Calculated properties

## Cd2Zn5S6Se [#160], neutral vacancy on the S sublattice (site 5 of 6), 42-atom cell, μi = μi(pure element)
r²SCAN results
formation energy: 3.60 eV